Task: estimate the r2SCAN+rVV10 result for Ir(111) on a TiSi2(001) (Fddd) substrate.
Answer: work of interfacial separation 5.70 J/m2, closest atomic contact across the interface 2.43 Å and contact potential difference V_CPD 1.97 eV

Task: estimate the r2SCAN+rVV10 result for Fm-3m Au(100) on I-42d AgGaS2(101) (remark: this method failed a lab check: work of separation).
Answer: work of interfacial separation 1.26 J/m2

Task: estimate the r2SCAN+rVV10 result for AlB2-type YSi2(10-10) on a LiTl(110) substrate.
Answer: work of interfacial separation 1.21 J/m2, closest atomic contact across the interface 2.49 Å and contact potential difference V_CPD 0.990 eV

Q: What does r2SCAN+rVV10 give for ThOS(001) on a Ge(110) substrate, lattice match 2?
A: The work of interfacial separation is 0.670 J/m2, the closest atomic contact across the interface is 2.44 Å and the interfacial dipole shift is 0.341 eV.

Q: What does r2SCAN+rVV10 give for TiN(100) on a ZnIn2Se4(001) substrate, lattice match 2 (remark: this method failed a lab check: work of separation)?
A: The work of interfacial separation is 1.27 J/m2.

Task: estimate the r2SCAN+rVV10 result for LaRh(010) on a ZrAl3(001) substrate.
Answer: work of interfacial separation 2.91 J/m2, closest atomic contact across the interface 2.65 Å and contact potential difference V_CPD -1.39 eV

Q: What does r2SCAN+rVV10 give for W5Si3(110) on a Ca(111) substrate, lattice match 2?
A: The work of interfacial separation is 2.40 J/m2, the closest atomic contact across the interface is 2.80 Å and the contact potential difference V_CPD is 1.55 eV.

Q: What does r2SCAN+rVV10 give for PdCoO2(0001) on a NiSi(111) substrate?
A: The work of interfacial separation is 5.15 J/m2, the closest atomic contact across the interface is 2.21 Å and the contact potential difference V_CPD is -0.334 eV.

Q: What does r2SCAN+rVV10 give for P-31m SrSb2O6(11-20) on I-42d CuGaS2(103)?
A: The work of interfacial separation is 1.40 J/m2, the closest atomic contact across the interface is 1.70 Å and the interfacial dipole shift is -1.31 eV.

Task: estimate the r2SCAN+rVV10 result for RuTe2(100) on a CaTe(100) substrate.
Answer: work of interfacial separation 0.677 J/m2, closest atomic contact across the interface 3.08 Å and interfacial dipole shift 0.788 eV

Task: estimate the r2SCAN+rVV10 result for Co2MnSi(110) on an YPt2(110) substrate.
Answer: work of interfacial separation 3.32 J/m2, closest atomic contact across the interface 2.42 Å and contact potential difference V_CPD 0.356 eV

Q: What does r2SCAN+rVV10 give for HoTe(100) on a Cu(111) substrate?
A: The work of interfacial separation is 1.68 J/m2, the closest atomic contact across the interface is 2.70 Å and the contact potential difference V_CPD is -1.60 eV.

Q: What does r2SCAN+rVV10 give for Pmmn RuB2(110) on P6422 TaSi2(10-10), fit 2?
A: The work of interfacial separation is 3.48 J/m2, the closest atomic contact across the interface is 2.13 Å and the contact potential difference V_CPD is 1.72 eV.

Q: What does r2SCAN+rVV10 give for V2C(110) on a Cu(110) substrate, lattice match 2?
A: The work of interfacial separation is 4.46 J/m2, the closest atomic contact across the interface is 2.40 Å and the contact potential difference V_CPD is -0.749 eV.

Task: estimate the r2SCAN+rVV10 result for Fm-3m NiSi2(111) on I41/amd TbPO4(110) (remark: this method failed a lab check: work of separation).
Answer: work of interfacial separation 0.635 J/m2

Task: estimate the r2SCAN+rVV10 result for F-43m ZnTe(110) on Fm-3m NiO(100), fit 2.
Answer: work of interfacial separation 0.386 J/m2, closest atomic contact across the interface 3.15 Å and interfacial dipole shift -0.279 eV

Task: estimate the r2SCAN+rVV10 result for BeO(11-20) on a TiNb3O6(11-20) substrate.
Answer: work of interfacial separation 0.687 J/m2, closest atomic contact across the interface 1.62 Å and interfacial dipole shift 0.423 eV

Q: What does r2SCAN+rVV10 give for P-6m2 NbN(10-10) on Imma MgB7(010) (remark: this method failed a lab check: work of separation)?
A: The work of interfacial separation is 1.58 J/m2.

Task: estimate the r2SCAN+rVV10 result for Fm-3m Co(111) on Fddd TiSi2(010).
Answer: work of interfacial separation 3.69 J/m2, closest atomic contact across the interface 2.22 Å and contact potential difference V_CPD 0.709 eV

Q: What does r2SCAN+rVV10 give for TaC(100) on a triclinic HfZrO4(001) [baddeleyite (001)] substrate (remark: this method failed a lab check: work of separation)?
A: The work of interfacial separation is 1.95 J/m2.

Task: estimate the r2SCAN+rVV10 result for AlGaAs2(001) [zincblende (100)] on an YCuS2(100) substrate.
Answer: work of interfacial separation 0.626 J/m2, closest atomic contact across the interface 2.48 Å and interfacial dipole shift 0.171 eV

Task: estimate the r2SCAN+rVV10 result for Fd-3m Si(100) on P-43n Ag3PO4(100).
Answer: work of interfacial separation 2.65 J/m2, closest atomic contact across the interface 1.70 Å and interfacial dipole shift -0.289 eV

Task: estimate the r2SCAN+rVV10 result for I-43d Bi4Si3O12(110) on P42/nmc HfO2(100).
Answer: work of interfacial separation 1.32 J/m2, closest atomic contact across the interface 2.09 Å and interfacial dipole shift 0.133 eV

Task: estimate the r2SCAN+rVV10 result for Na(110) on a Zr3AlN(001) substrate.
Answer: work of interfacial separation 1.10 J/m2, closest atomic contact across the interface 3.07 Å and contact potential difference V_CPD -1.04 eV